When Mo at an interstitial site (Mo<sub>i</sub>) in Ga1 N1 is calculated with HSE06 (remark: further charges may be stable), the E<sub>ZPL</sub> (electron capture, initial charge +3) is 1.61 eV, the lattice relaxation energy for electron capture by the +3 charge state is 0.63 eV, the average phonon energy for electron capture in charge state +3 is 66 meV, the lower limit of the Huang-Rhys parameter for electron capture at q = +3 is 9.6, the classical energy barrier to non-radiative electron capture by the defect in charge state +3 is 0.38 eV and the peak photon energy emitted if electron capture by the +3 charge state is radiative is 0.98 eV.
We ran HSE06 on the Ag1 Al4 In1 Te8 (001) surface in #5 (terminated by Te over AgAl, from the bulk band edges) and found that its IP is 6.20 eV.
When the Fe–S complex (FeGa–SO) in beta-Ga<sub>2</sub>O<sub>3</sub> in #12 is calculated with PBE0 (remark: Fe_Ga–S_O(+4) may not be converged), the (+4/+2) defect level above the top of the valence band is 1.56 eV.
When the (11-20) surface of GaAlF6 in R-3 (ending in 2 F over F) is calculated with r²SCAN, the outward shift δz of outer F atoms with respect to mid-slab is 0.33 Å.
We ran r²SCAN+rVV10 with HSE06 band edges on a substitutional Se impurity at the Sb site (SeSb) in Al2 Sb6 Sr5 in #62 (on the 8d position, fractional coordinates 0.17, 0.56, 0.17) (remark: further charges may be stable) and found that its number of unpaired spins in charge state +1 is 0.00 and its number of unpaired spins in charge state 0 is 1.
When a substitutional F impurity at the O site (FO) in In1 O6 Sr2 Ta1 in #14 (atomic position 4e: 0.19, 0.02, 0.26) is calculated with r²SCAN with HSE06 band edges (remark: further charges may be stable), the number of unpaired spins in charge state +1 is 0.00, the number of unpaired spins in charge state 0 is 1 and the number of unpaired spins in charge state -1 is 0.00.
We ran r²SCAN on a random alloy of Fe<sub>0.733</sub>Ni<sub>0.267</sub>B in #63 and found that its ΔH<sub>mix</sub> is 18.9 meV atom⁻¹, its interaction parameter of mixing Ω<sub>mix</sub> is 0.194 eV per shared site, its spin magnetisation per atom is 0.66 μB per atom, its calculated density is 6.99 g/cm3 and its relative volume deviation from Vegard's law is -0.1 %.
When interstitial H in BaGeTeO6 in P-6c2 is calculated with r²SCAN with HSE06 band edges (remark: further charges may be stable), the luminescence band width at 300 K for capture of a hole by the defect with charge -1 is 0.70 eV.
We ran r²SCAN+U on the (011) surface of NiC2O4 in P21/c (ending in O over O and C) and found that its filled surface-state level above E<sub>v</sub> is 0.71 eV, its onset of empty surface states below the bulk CB edge is 0.54 eV and its half the trace of the surface stress tensor (tensile positive) is 0.3 N/m.
We ran r²SCAN+rVV10 on the (111) surface of TiSnO3 in P21/m (ending in Sn (out of SnO) over O, O, O (out of SnO) and Ti, from the bulk band edges) and found that its electron affinity χ is 3.07 eV.
When the Ca1 Nb3 O8 (100) surface in #8 (terminated by half a plane of Ca over O) is calculated with r²SCAN, the average surface formation energy is 0.99 J/m2 and the directionally averaged mean tensile surface stress f is 2.6 N/m.
We ran r²SCAN on the Au2 Np1 Si2 (103) surface in #139 (terminated by Au over Si) and found that its E<sub>surf</sub> is 0.94 J/m2.
We ran r²SCAN with HSE06 band edges on a substitutional F impurity at the O site (FO) in ordered Sn<sub>0.5</sub>Ge<sub>0.5</sub>O<sub>2</sub> in #65 (4i site at (0, 0.32, 0), under the growth conditions most favorable for the defect) and found that its defect formation energy at the valence band maximum (q = +1) is -2.49 eV and its defect formation energy at the valence band maximum (q = 0) is 0.46 eV.
We ran r²SCAN with HSE06 band edges on Ti vacancy in SrMg3TiN4 in I41/a and found that its (+4/+3) defect level above the top of the valence band is 0.21 eV, its (+4/+3) defect level below the bottom of the conduction band is 3.38 eV, its (+3/+2) defect level above the top of the valence band is 1.13 eV, its (+3/+2) defect level below the bottom of the conduction band is 2.47 eV, its (+2/+1) defect level above the top of the valence band is 1.67 eV and its (+2/+1) defect level below the bottom of the conduction band is 1.93 eV.
We ran r²SCAN+rVV10 on the CaFe2O4-type BaDy<sub>2</sub>S<sub>4</sub> (100) surface (terminated by Ba over S, from the bulk band edges) (remark: 4f levels left out) and found that its IP is 4.53 eV.
We ran r²SCAN with HSE06 band edges on N on O's site in Ba2ZrTiO6 in Fm-3m and found that its (+3/+2) defect level above the top of the valence band is 1.14 eV, its (+3/+2) defect level below the bottom of the conduction band is 2.73 eV, its acceptor ionization energy (0/-1) is 1.67 eV and its (0/-1) defect level below the bottom of the conduction band is 2.19 eV.
When a random alloy of NiTi0.25Mn0.75O3 in R-3 is calculated with r²SCAN+U, the ΔH<sub>mix</sub> is 8.5 meV atom⁻¹, the interaction parameter of mixing Ω<sub>mix</sub> is 0.227 eV per shared site, the spin magnetisation per atom is 0.05 μB per atom, the calculated density is 5.51 g/cm3 and the relative volume deviation from Vegard's law is 0.0 %.
When the (111) surface of LaOs2B2 in Fddd (ending in La over B) is calculated with r²SCAN, the E<sub>surf</sub> is 1.70 J/m2.
We ran r²SCAN with HSE06 band edges on a substitutional Al impurity at the Zr site (AlZr) in ordered Hf<sub>0.75</sub>Zr<sub>0.25</sub>O<sub>2</sub> in #2 and found that its number of unpaired spins in charge state +1 is 0.00, its number of unpaired spins in charge state 0 is 1 and its number of unpaired spins in charge state -1 is 0.00.
We ran HSE06 on the (101) surface of MgBeTe2 in I-42d (ending in half a plane of Te over Be, from the bulk band edges) and found that its IP is 6.60 eV.
We ran r²SCAN on diffusion of interstitial Ag in ordered Hf<sub>0.5</sub>Zr<sub>0.5</sub>O<sub>2</sub> (ordered ferroelectric, charge state +2, unpaired electrons: 1) (remark: this method missed its lab check) and found that its ΔE<sub>m</sub> ([1 0 0] direction) is 1.55 eV.
We ran r²SCAN with HSE06 band edges on Te vacancy in Sr2TeF2 in I4/mmm (remark: further charges may be stable) and found that its spectral width of the emission at T = 300 K (e⁻ capture, initial q = +2) is 0.44 eV.
We ran HSE06 on Al migration by the vacancy mechanism in GaAs (zinc-blende, on Ga's site, paired with a vacancy of Ga, charge -3) (remark: this method missed its lab check) and found that its migration energy E<sub>m</sub> for 3D transport is 2.04 eV.
When a substitutional Ti impurity at the Ta site (TiTa) in Nd1 O6 Sr2 Ta1 in #14 is calculated with r²SCAN with HSE06 band edges (remark: further charges may be stable), the E<sub>ZPL</sub> (electron capture, initial charge 0) is 4.08 eV, the lattice relaxation energy for electron capture by the 0 charge state is 1.03 eV, the average phonon energy for electron capture in charge state 0 is 53 meV, the lower limit of the Huang-Rhys parameter for electron capture at q = 0 is 19.4, the classical energy barrier to non-radiative electron capture by the defect in charge state 0 is 2.26 eV and the peak photon energy emitted if electron capture by the 0 charge state is radiative is 3.05 eV.